Computed values

PBEsol run on VRuSi [F-43m] finished: D_calc = 6.600 g/cm3, avg. NN distance rNN = 2.450 Å, a = 5.659 Å, average nearest-neighbor distance at the 8-coordinate Ru site = 2.450 Å
PBE+D3(BJ) run on cubic perovskite CsCaF3 [Pm-3m] finished: electron effective mass m* = 0.45 m0